[transition-state theory on optB88-vdW//r²SCAN+rVV10] amorphous SiO2 film surface with an areal OH density of 4.1/nm², bis(acetylacetonato)dicarbonylruthenium adsorbed on a full inhibitor layer of (dimethylamino)trimethylsilane (bound by SiMe3(NMe2) + H* → SiC3H9* + C2H7N; 2.8 per nm²), A = 1.45 nm², P = 10 Pa (remark: not checked against measurements; one patch of a glass that a learned potential made; the slab has a lower form; with estimated vibrations): log₁₀ of the equilibrium fractional surface coverage of the undissociated molecule at 250 °C, reactions excluded = -4.5
[transition-state theory on r²SCAN+rVV10] bare ruthenium(0001), MoO2Cl2 adsorbed on a full inhibitor layer of butanal (bound by butanal → C4H7O* + ½ H2; 3.8 per nm²), less one molecule per cell,, A = 1.57 nm², P = 10 Pa (remark: not checked against measurements; with estimated vibrations): log₁₀ of the equilibrium fractional surface coverage of the undissociated molecule at 400 °C, reactions excluded = 0.0
[transition-state theory on rev-vdW-DF2//r²SCAN+rVV10] bare tungsten(110), MoOCl4 adsorbed on a full inhibitor layer of acetic acid (bound by AcOH → C2H3O2* + ½ H2; 7.4 per nm²), A = 1.48 nm², P = 10 Pa (remark: not checked against measurements; each molecule is taken to wait as the bound ion; the adsorbed precursor is ionized, so this holds only at about one per cell; with estimated vibrations): log₁₀ of the equilibrium fractional surface coverage of the undissociated molecule at 400 °C, reactions excluded = -0.2
[transition-state theory on HSE06-D3(BJ)//r²SCAN+rVV10] amorphous Si3N4 with 4.3 NH2 and 4.3 NH per nm², H2O adsorbed on a full inhibitor layer of benzenethiol (bound by PhSH + NH2* → C6H5S* + NH3; 3.4 per nm²), 1.16 nm² cell, gas at 10 Pa (remark: r2SCAN+rVV10 missed its lab check on layers' densities and losses; one patch of a glass that a learned potential made; the slab has a lower form): log₁₀ of the equilibrium fractional surface coverage of the undissociated molecule at 250 °C, reactions excluded = -9.5